Calculated properties

orthorhombic InAgNiAu (F222) by WC (remark: doubtful: it includes the strain energy of another functional's geometry) → energy of mixing ΔE_mix (reference states: AuAg₂In and AuNi₂In, both in space group I4̄m2) 60.88 meV per atom